[r²SCAN+rVV10] PbMgS2 (P6_3mc, No. 186): density = 4.823 g/cm3, mean nearest-neighbour distance = 2.533 Å, a = 3.986 Å, c lattice constant = 14.79 Å, average nearest-neighbor distance at the 3-coordinate Pb site = 2.747 Å
[rVV10] VZr2S6 (P-31m): formation energy per atom = -1.40 eV per atom
[vdW-DF3-opt2] HgAg2SiSe3Te (Cm, No. 8), (001) biaxial strain, ε = -0.75%: electronic DOS in a window of about ±0.2 eV centered on the Fermi energy = 0.065 states/eV per atom
[AM05] Bi2Au2K3Cs (Pm, No. 6): mixing enthalpy with respect to Cmcm Cs2AuBi and Cmcm K2AuBi = 8.976 meV atom⁻¹
[MACE-MPA-0+D3(BJ) (machine-learned potential)] Cu3YLa2O6 (C2/m, No. 12): G_Hill = 32.53 GPa, Hill-averaged Young's modulus = 88.81 GPa, ω_max(Γ) of the simulation cell = 649.4 1/cm, mixing enthalpy with respect to R-3m YCuO2 and R-3m LaCuO2 = 3.523 meV atom⁻¹, VRH Poisson's ratio = 0.365, polycrystalline longitudinal elastic wave velocity vl = 5.387 km s⁻¹
[rMS-RPBEl] Cr2NbC2N (Amm2, No. 38): electronic DOS in a window of about ±0.4 eV centered on the Fermi energy = 0.350 states/eV per atom
[DFT-HSE06] TiKFrCl6 (F-43m, No. 216): V/N = 30.8 Å3/atom
[DFT (LDA)] Zn2PdY3 (P4/mmm, No. 123): electronic DOS in a window of about ±0.2 eV centered on the Fermi energy = 0.708 states/eV per atom
[DFT (LDA)] MnSrCs2I4Br2 (I4/mmm, No. 139): average electron effective mass = 2.42 m0
[DFT-HSE06] InCuPt2 (Pmmm, No. 47): theoretical band-gap energy = 0.00 eV
[DFT-PBEsol] Ga2In3P3As2 (Imm2, No. 44), +2% (001) biaxial strain, out-of-plane dimension fixed (remark: without LO-TO splitting): highest optical phonon frequency at Γ = 321 1/cm
[DFT-r2SCAN] TaSi2C3 (I-4m2): V/N = 11.6 Å3/atom
[DFT-PBEsol] CuNi4Y (F-43m, No. 216): lowest optical phonon frequency at Γ (imaginary shown as negative) = 110.9 1/cm
[PET-MAD-S 1.6 (machine-learned potential)] BiNa2KBr6 (R3, No. 146): formation energy per atom = -1.57 eV per atom
[DFT (LDA)] Hg2Zn2SSe2Te (Pmm2, No. 25): V/N = 25.2 Å3/atom
[PET-OMat-S (machine-learned potential)] ZnRu3 (P-6m2, No. 187), (10-10) biaxial strain, ε = +2%: ΔE vs. the undeformed cell = 13.65 meV atom⁻¹, avg. in-plane stress (+ = tension) = 7.631 GPa